First-principles data

With DFT-PBE, we obtain for tetragonal Al<sub>3</sub>AgRu<sub>4</sub>Ti<sub>2</sub> in P4mm, No. 99 (remark: doubtful: the k-mesh, or the interpolation on it, may be too coarse) a N(E) within ~0.2 eV of E<sub>F</sub> of 0.449 states/eV per atom.
With WC+SOC, we obtain for hexagonal Ni<sub>3</sub>As in P6<sub>3</sub>/mmc, No. 194 a N(E) within ~0.2 eV of E<sub>F</sub> of 0.905 states/eV per atom.
Calculations on trigonal RuTaN<sub>2</sub> in P3m1, No. 156 (at 10 GPa) with DFT-PBEsol yield a N(E) within ~0.2 eV of E<sub>F</sub> of 0.718 states/eV per atom.
With DFT (LDA), we obtain for orthorhombic AlNi<sub>3</sub> in Pmmn, No. 59 a N(E) within ~0.2 eV of E<sub>F</sub> of 1.193 states/eV per atom.